{"compound": "a-In–Ga–Zn–O with cation ratio In:Ga:Zn = 1:3:2", "system": "O atom (bonded to 1 In, 1 Ga and 2 Zn; 3.79 Å from the defect) at interstitial H (charge -1; as a hydroxyl; nearest metals Ga at 2.5 Å, Zn at 2.5 Å, Zn at 2.6 Å, Ga at 2.7 Å and In at 2.9 Å)", "method": "r²SCAN", "remark": "not checked against measurements; a learned potential made the glass; metals trap two of the electrons, and in HSE06 such forms are almost never as stable as charge +1; includes a lasting rearrangement of the glass; without the cell's charged background, about 0.2 eV higher per unit of positive charge; with the core hole its sign may differ", "initial-state O 1s binding-energy shift (relative to its element's mean in the defect-free film) [eV]": -0.23, "initial-state O 1s binding-energy shift (relative to the same atom without the defect) [eV]": -0.13}
{"compound": "amorphous Ga-Zn oxide (Ga:Zn = 5:1)", "system": "O atom (neighbours Ga at 1.84 Å (which has 4 O), Ga at 1.85 Å (4 O), Ga at 1.92 Å (5 O); 3.8 Å from the defect) at interstitial H (charge -1; as H on metal; nearest metals Ga at 1.6 Å, Ga at 2.6 Å, Ga at 2.7 Å, Ga at 2.8 Å and Zn at 2.9 Å)", "method": "r²SCAN", "remark": "not checked against measurements; a learned potential made the glass; usually not the lowest form at this charge; without the cell's charged background, about 0.2 eV higher per unit of positive charge; with the core hole its sign may differ", "initial-state O 1s binding-energy shift (relative to its element's mean in the defect-free film) [eV]": 0.71, "initial-state O 1s binding-energy shift (relative to the same atom without the defect) [eV]": 0.65}
{"compound": "amorphous In-Ga-Zn oxide (In:Ga:Zn = 1:1:4)", "system": "O atom (bonded to 2 In and 2 Zn; 3.23 Å from the defect) at an O vacancy (charge 0; the missing O was bonded to 2 In and 2 Zn; nearest metals In at 1.5 Å, Zn at 1.8 Å, Zn at 2.2 Å, Ga at 3.0 Å and In at 3.1 Å)", "method": "r²SCAN", "remark": "not checked against measurements; a learned potential made the glass; with the core hole its sign may differ", "initial-state O 1s binding-energy shift (relative to its element's mean in the defect-free film) [eV]": 0.26, "initial-state O 1s binding-energy shift (relative to the same atom without the defect) [eV]": 0.14}
{"compound": "a-In–Ga–Zn–O with cation ratio In:Ga:Zn = 1:4:1", "system": "O atom (bonded to 3 Ga; 3.74 Å from the defect) at interstitial H (charge +1; as a hydroxyl; nearest metals Ga at 2.3 Å, Ga at 2.6 Å, In at 2.7 Å, Zn at 3.0 Å and Ga at 3.2 Å)", "method": "r²SCAN", "remark": "not checked against measurements; a learned potential made the glass; without the cell's charged background, about 0.2 eV higher per unit of positive charge; with the core hole its sign may differ", "initial-state O 1s binding-energy shift (relative to its element's mean in the defect-free film) [eV]": 0.31, "initial-state O 1s binding-energy shift (relative to the same atom without the defect) [eV]": 0.24}
{"compound": "amorphous indium gallium oxide with an atomic In:Ga ratio of 2:1", "system": "O atom (bonded to 2 In and 1 Ga; to 3 In and 1 Ga without the defect; 3.95 Å from the defect) at an O vacancy with one H 2.6 Å away (charge -1; as H on metal; the missing O was bonded to 2 In and 1 Ga; the metals nearest to the vacant site are In at 1.4 Å, In at 1.9 Å, Ga at 2.2 Å, In at 3.4 Å and In at 3.4 Å)", "method": "r²SCAN", "remark": "not checked against measurements; a learned potential made the glass; metals trap two of the electrons, and in HSE06 such forms are almost never as stable as charge +1; without the cell's charged background, about 0.2 eV higher per unit of positive charge; with the core hole its sign may differ", "initial-state O 1s binding-energy shift (relative to its element's mean in the defect-free film) [eV]": 0.17, "initial-state O 1s binding-energy shift (relative to the same atom without the defect) [eV]": 0.11}
{"compound": "amorphous indium gallium oxide with an atomic In:Ga ratio of 3:1", "system": "O atom (bonded to 3 In; 3.67 Å from the defect) at an O vacancy holding one H (charge -1; as H on metal; the missing O was bonded to 3 In and 1 Ga; nearest metals Ga at 1.7 Å, In at 1.9 Å, In at 2.4 Å, In at 2.5 Å and In at 3.6 Å)", "method": "r²SCAN", "remark": "not checked against measurements; a learned potential made the glass; it may ionize in a larger cell; metals trap two of the electrons, and in HSE06 such forms are almost never as stable as charge +1; without the cell's charged background, about 0.2 eV higher per unit of positive charge; with the core hole its sign may differ", "initial-state O 1s binding-energy shift (relative to its element's mean in the defect-free film) [eV]": -0.19, "initial-state O 1s binding-energy shift (relative to the same atom without the defect) [eV]": -0.09}
{"compound": "amorphous In-Zn oxide (In:Zn = 1:1)", "system": "O atom (bonded to 2 In and 1 Zn; 2.58 Å from the defect) at interstitial H (charge -1; as a hydroxyl; nearest metals Zn at 2.6 Å, Zn at 2.6 Å, In at 2.7 Å, In at 2.7 Å and Zn at 3.0 Å)", "method": "r²SCAN", "remark": "not checked against measurements; a learned potential made the glass; it may ionize in a larger cell; metals trap two of the electrons, and in HSE06 such forms are almost never as stable as charge +1; includes a lasting rearrangement of the glass; without the cell's charged background, about 0.2 eV higher per unit of positive charge; with the core hole its sign may differ", "initial-state O 1s binding-energy shift (relative to its element's mean in the defect-free film) [eV]": -0.24, "initial-state O 1s binding-energy shift (relative to the same atom without the defect) [eV]": 0.06}
{"compound": "amorphous gallium zinc oxide with an atomic Ga:Zn ratio of 1:1", "system": "O atom (neighbours Ga at 1.83 Å (which has 4 O), Ga at 1.84 Å (4 O), Zn at 1.97 Å (3 O); 3.55 Å from the defect) at an O vacancy with one H 2.8 Å away (charge -1; as H on metal; the missing O was bonded to 2 Ga and 1 Zn; the metals nearest to the vacant site are Ga at 1.5 Å, Zn at 1.9 Å, Ga at 2.1 Å, Zn at 3.3 Å and Ga at 3.4 Å)", "method": "r²SCAN", "remark": "not checked against measurements; a learned potential made the glass; metals trap two of the electrons; without the cell's charged background, about 0.2 eV higher per unit of positive charge; with the core hole its sign may differ", "initial-state O 1s binding-energy shift (relative to its element's mean in the defect-free film) [eV]": -0.14, "initial-state O 1s binding-energy shift (relative to the same atom without the defect) [eV]": -0.95}
{"compound": "a-In–Ga–Zn–O with cation ratio In:Ga:Zn = 10:1:1", "system": "O atom (bonded to 4 In; 3.54 Å from the defect) at interstitial H (charge +1; as a hydroxyl; nearest metals Zn at 2.5 Å, In at 2.7 Å, In at 2.8 Å, In at 2.8 Å and In at 3.4 Å)", "method": "r²SCAN", "remark": "not checked against measurements; a learned potential made the glass; without the cell's charged background, about 0.2 eV higher per unit of positive charge; with the core hole its sign may differ", "initial-state O 1s binding-energy shift (relative to its element's mean in the defect-free film) [eV]": -0.33, "initial-state O 1s binding-energy shift (relative to the same atom without the defect) [eV]": -0.09}
{"compound": "amorphous indium zinc oxide with an atomic In:Zn ratio of 2:1", "system": "O atom (neighbours Zn at 2.06 Å (which has 4 O), In at 2.14 Å (3 O), In at 2.18 Å (6 O), In at 2.22 Å (6 O); 2.82 Å from the defect) at an O vacancy holding one H (charge -1; as H on metal; the missing O was bonded to 3 In; nearest metals In at 1.8 Å, In at 2.1 Å, In at 2.7 Å, In at 3.5 Å and In at 3.6 Å)", "method": "r²SCAN", "remark": "not checked against measurements; a learned potential made the glass; it may ionize in a larger cell; metals trap two of the electrons, and in HSE06 such forms are almost never as stable as charge +1; without the cell's charged background, about 0.2 eV higher per unit of positive charge; with the core hole its sign may differ", "initial-state O 1s binding-energy shift (relative to its element's mean in the defect-free film) [eV]": 0.12, "initial-state O 1s binding-energy shift (relative to the same atom without the defect) [eV]": 0.43}
{"compound": "a-In–Ga–Zn–O with cation ratio In:Ga:Zn = 2:3:1", "system": "O atom (bonded to 2 In and 1 Ga; 2.31 Å from the defect) at an O vacancy with one H 2.5 Å away (charge -1; as H on metal; the missing O was bonded to 2 In, 1 Ga and 1 Zn; the metals nearest to the vacant site are In at 1.6 Å, Ga at 1.7 Å, Zn at 2.3 Å, In at 2.6 Å and In at 3.5 Å)", "method": "r²SCAN", "remark": "not checked against measurements; a learned potential made the glass; metals trap two of the electrons, and in HSE06 such forms are almost never as stable as charge +1; without the cell's charged background, about 0.2 eV higher per unit of positive charge; with the core hole its sign may differ", "initial-state O 1s binding-energy shift (relative to its element's mean in the defect-free film) [eV]": -0.16, "initial-state O 1s binding-energy shift (relative to the same atom without the defect) [eV]": 0.11}
{"compound": "a-In–Ga–Zn–O with cation ratio In:Ga:Zn = 3:1:1", "system": "O atom (bonded to 4 In; 2.93 Å from the defect) at interstitial H (charge -1; as H on metal; nearest metals Zn at 1.9 Å, In at 1.9 Å, In at 2.1 Å, In at 3.1 Å and In at 3.2 Å)", "method": "r²SCAN", "remark": "not checked against measurements; a learned potential made the glass; usually not the lowest form at this charge; includes a lasting rearrangement of the glass; without the cell's charged background, about 0.2 eV higher per unit of positive charge; with the core hole its sign may differ", "initial-state O 1s binding-energy shift (relative to its element's mean in the defect-free film) [eV]": 0.00, "initial-state O 1s binding-energy shift (relative to the same atom without the defect) [eV]": -0.11}
{"compound": "amorphous In-Ga oxide (In:Ga = 1:2)", "system": "O atom (bonded to 2 In and 1 Ga; 3.94 Å from the defect) at interstitial H (charge +1; as a hydroxyl; nearest metals In at 2.5 Å, In at 2.5 Å, In at 2.7 Å, Ga at 2.7 Å and Ga at 2.7 Å)", "method": "r²SCAN", "remark": "not checked against measurements; a learned potential made the glass; without the cell's charged background, about 0.2 eV higher per unit of positive charge; with the core hole its sign may differ", "initial-state O 1s binding-energy shift (relative to its element's mean in the defect-free film) [eV]": -0.48, "initial-state O 1s binding-energy shift (relative to the same atom without the defect) [eV]": -0.08}
{"compound": "amorphous indium gallium oxide with an atomic In:Ga ratio of 1:5", "system": "O atom (bonded to 1 In and 2 Ga; 3.22 Å from the defect) at interstitial H (charge +1; as a hydroxyl; nearest metals Ga at 2.4 Å, Ga at 2.5 Å, Ga at 2.6 Å, In at 2.8 Å and Ga at 2.8 Å)", "method": "r²SCAN", "remark": "not checked against measurements; a learned potential made the glass; without the cell's charged background, about 0.2 eV higher per unit of positive charge; with the core hole its sign may differ", "initial-state O 1s binding-energy shift (relative to its element's mean in the defect-free film) [eV]": 0.20, "initial-state O 1s binding-energy shift (relative to the same atom without the defect) [eV]": 0.17}
{"compound": "a-In–Ga–Zn–O with cation ratio In:Ga:Zn = 3:2:1", "system": "O atom (bonded to 2 In, 1 Ga and 1 Zn; 3.84 Å from the defect) at an O vacancy (charge +2; the missing O was bonded to 2 In, 1 Ga and 1 Zn; nearest metals In at 2.3 Å, In at 2.3 Å, Ga at 2.3 Å, Zn at 2.4 Å and Ga at 3.6 Å)", "method": "r²SCAN", "remark": "not checked against measurements; a learned potential made the glass; includes a lasting rearrangement of the glass; without the cell's charged background, about 0.2 eV higher per unit of positive charge; with the core hole its sign may differ", "initial-state O 1s binding-energy shift (relative to its element's mean in the defect-free film) [eV]": 0.51, "initial-state O 1s binding-energy shift (relative to the same atom without the defect) [eV]": 0.11}
{"compound": "amorphous indium gallium oxide with an atomic In:Ga ratio of 1:1", "system": "O atom (bonded to 2 In and 1 Ga; 3.18 Å from the defect) at interstitial H (charge -1; as H on metal; nearest metals In at 1.7 Å, Ga at 2.7 Å, In at 2.8 Å, Ga at 2.8 Å and Ga at 3.4 Å)", "method": "r²SCAN", "remark": "not checked against measurements; a learned potential made the glass; usually not the lowest form at this charge; without the cell's charged background, about 0.2 eV higher per unit of positive charge; with the core hole its sign may differ", "initial-state O 1s binding-energy shift (relative to its element's mean in the defect-free film) [eV]": 0.27, "initial-state O 1s binding-energy shift (relative to the same atom without the defect) [eV]": -0.26}